Compound; Space group; Theory; Remark; Energy of mixing from Li2PbSnS2Se2 and Li2PbGeS2Se2 in the P2 structure [meV/atom]
ordered Li2PbSn0.5Ge0.5S2Se2; P2, no. 3; HSE06 hybrid DFT; doubtful: it includes the strain energy of another functional's geometry; 4.297